Calculated properties

VASP (PBEsol) gives aluminum-doped 4H-SiC with a doping concentration of 10^19.5 cm⁻³, grown at 1850 °C and anion share 1 (remark: in holes, at the solubility limit) a base-10 logarithm of the doping limit per cm³ of 20.38.
VASP (PBEsol with hybrid band edges) gives GaAs, doped with 10^19.3 cm⁻³ Be, grown at 500 °C with anion share 1 (remark: in holes, at the solubility limit) a base-10 logarithm of the doping limit per cm³ of 18.97.